DFT results

structurally reorganized variant of NH2- and NH-bearing amorphous Si3N4, one impact of a neutral 25 eV O atom, perpendicular impact on a slab at 0 K, lateral offsets of 1.12 Å from N lying 4.2 Å below the uppermost host atom and 0.41 Å from Si lying 5.2 Å below it, depth negative above that atom by r2SCAN molecular dynamics (remark: one trajectory, not a mean; a learned potential made the glass) → projectile depth at 245.6 fs 4.13 angstrom
one-layer-thick 2D MoS2, one impact of a neutral 50 eV Ar atom, 75° off-normal incidence, aimed along a line 1.74 Å from one top-layer S atom and 1.81 Å from another, substrate temperature 0 K, depths relative to the highest substrate atom, negative above it by r2SCAN molecular dynamics (remark: one trajectory, not a mean) → projectile depth at 125.6 fs -3.80 angstrom
Si0.5Ge0.5(100)-2×1 passivated with one chlorine atom per dimer atom, one impact of a neutral 25 eV Xe atom, straight down the normal, aimed 0.53 Å off the Cl atom sitting 2.0 Å above the top and 1.22 Å off the Ge atom at the top, slab at 0 K, depth measured downward from the host's highest atom, negative above by r2SCAN molecular dynamics (remark: the slab is thin for this impact; one trajectory, not a mean) → projectile depth at 97.4 fs -2.51 angstrom, projectile depth at 255.9 fs -1.13 angstrom, projectile depth at 423.9 fs -1.73 angstrom, projectile depth at 546.9 fs -3.40 angstrom, projectile depth at 693.9 fs -5.81 angstrom
α-cristobalite SiO2(101) slab terminated by 2.4 OSiMe3 per nm² and 2.4 OH per nm², one impact of a neutral 50 eV Ar atom, incident along the normal, on a line that passes 1.79 Å from H 0.4 Å above the top and 1.19 Å from H 0.1 Å below the top, slab at 0 K, depths below the host's highest atom, negative above it by r2SCAN molecular dynamics (remark: the slab is thin for this impact; one trajectory, not a mean) → projectile depth at 423 fs 4.49 angstrom